Calculated properties

pair of bare W(110) and, as its reference, amorphous SiO₂ with 4.1 OH/nm², initial uptake of HfCl4 after the inhibitor acetic acid (100 Pa; a layer with a one-molecule gap in each cell wherever it stays), precursor partial pressure 10 Pa by transition-state theory on rev-vdW-DF2//r²SCAN+rVV10 (no better than guessing on published processes) (remark: this method missed its lab check on sticking probabilities; first steps on ideal surfaces, not a film's selectivity; one patch of a glass that a learned potential made; the limits are for a further step that takes 1 s or no time; the slab has a lower form; this approach missed its lab check on selectivity; uptake on SiO2 may be too low; uptake on W(110) may be too low) -> lower bound on the base-10 logarithm of the uptake rate on W(110) relative to SiO₂ at 150 °C -26.9, orders of magnitude by which uptake on W(110) is faster than on SiO₂ at 150 °C, upper limit -17.3